Computed values

Task: estimate the PBEsol on r2SCAN geometries result for tungsten on the titanium sublattice at the γ_us configuration for (10-10) slip by 1/3[-12-10] in Ti in P63/mmc (remark: not checked against measurements).
Answer: segregation energy (on the site nearest the fault plane, negative if bound) -0.340 eV

Q: What does r2SCAN give for Rh solute atom at an Os lattice site near the I2 SF on (0001) of Os in P63/mmc (remark: not checked against measurements)?
A: The segregation energy (on the site nearest the fault plane, negative if bound) is -0.254 eV.